Computed values

Compound	Space group	Method	Result
Hf2CP	P-3m1, No. 164	DFT (PBEsol)	bulk modulus 186 GPa
Sc3Pt2Au	P-3m1	DFT (PBEsol)	density of states within about 0.4 eV of the Fermi level 0.682 states/eV per atom; shear modulus (Hill average) 41.20 GPa; Young's modulus (Hill average) 112.5 GPa; highest zone-centre vibration of the computed cell 233.3 cm⁻¹; energy of mixing from ScAu and ScPt in the Pm-3m structure 4.890 meV/atom; Poisson's ratio (Hill average) 0.365